Computed values

DFT-r2SCAN gives the (012) face of orthorhombic AuBaSi₃Sr [Fmmm, #69] a work function Φ of 3.17 eV.
DFT-r2SCAN predicts that rhombohedral C₂CaO₆Zn [R3̄, #148] has a bulk elastic modulus of 106 GPa.
DFT-r2SCAN predicts that wurtz-stannite Cu₂HgS₄Si has a maximum directional lattice thermal conductivity at 300 K from the Boltzmann transport equation with r2SCAN of 1.70 W/(m·K), an average LTC at 300 K excluding isotope scattering, from r2SCAN Boltzmann transport calculations of 1.48 W/(m·K), a four-phonon scattering rate of heat-carrying phonons normalized to their total rate at 300 K (Boltzmann equation, r2SCAN functional) of 22.3 %, a κ-weighted median phonon MFP (r2SCAN, BTE, 300 K) of 90.7 nm, a r2SCAN phonon thermal conductivity in the a direction at 300 K from Boltzmann transport theory of 1.70 W/(m·K) and a κ_lat,b (300 K, BTE, r2SCAN) of 1.18 W/(m·K).
r²SCAN+rVV10 predicts that MnFeSn4 [I422] has a volume per atom of 19.7 Å^3/atom.
r²SCAN+rVV10 predicts that InGa3Sb4 [P-43m] has a heat of formation of -0.19 eV atom⁻¹.
r²SCAN+rVV10 gives monoclinic BiRbS₄Si [P2₁/c, #14] a net magnetization of 0.00 μB per atom.
Meep, on r²SCAN gives tetragonal CoNiPt₂ [P4/mmm, #123] an extinction ratio of the wire grid at 365 nm of 26.7 dB and a 365 nm transmittance as a wire-grid polarizer of 69 %.
DFT-r2SCAN gives orthorhombic IrMnO₄ [Cmmm, #65] (temperature: 300) (remark: without scattering by electrons or spins; metallic, and in good metals electrons carry most of the heat; the lattice part leaves out scattering by electrons, so may be too high) a maximum directional lattice thermal conductivity at 300 K from the Boltzmann transport equation with r2SCAN of 56.80 W/(m·K), an average LTC at 300 K excluding isotope scattering, from r2SCAN Boltzmann transport calculations of 39.09 W/(m·K), a r2SCAN phonon thermal conductivity in the a direction at 300 K from Boltzmann transport theory of 31.76 W/(m·K), a κ_lat,b (300 K, BTE, r2SCAN) of 27.86 W/(m·K) and a lattice thermal conductivity along the c axis at 300 K (BTE, r2SCAN) of 56.80 W/(m·K).
r²SCAN with spin-orbit coupling gives rhombohedral CdIn₄P₄Se [R3m, #160] an E_inv (r2SCAN, negative for inverted bands) of 0.88 eV.
DFT (LDA) predicts that the (111) face of orthorhombic B₃Cr₂ [Cmcm, #63] (spin-paired calculation) has a specific surface energy of 2.64 J/m2.
Ziman's formula (on r²SCAN's electron-phonon coupling, with PBEsol's spin-orbit correction) predicts that rhombohedral InSnTe₂ [R3̄m, #166] has a r2SCAN phonon-limited temperature coefficient of resistivity α at 300 K with any correction for spin-orbit coupling of 0.339 % per K.
DFT-r2SCAN gives monoclinic S₂Sc [C2/m, #12] a net magnetization of 0.00 μB per atom.